| Crystal | Case | Functional | Remark | Fermi level above the monoclinic HfO₂ VBM at which charge states +2 and +1 have equal formation energy [eV] | (+2/+1) trap depth below the conduction band of monoclinic HfO₂ (EC − ET) [eV] | (+2/+1) charge transition level above the a-SiO₂ VBM [eV] | Thermodynamic transition level (+2/+1), energy below the conduction band minimum of amorphous SiO₂ [eV] |
|---|---|---|---|---|---|---|---|
| an O vacancy near the interface of monoclinic HfO2(001) on amorphous SiO2 | 1.5 Å into the monoclinic HfO2 from interface 1, at a site bonded to 3 Hf | hybrid DFT (HSE06) | one site in one model; a lower state of another sort isn't counted; this method missed its lab check | 3.39 | 2.29 | 3.94 | 3.54 |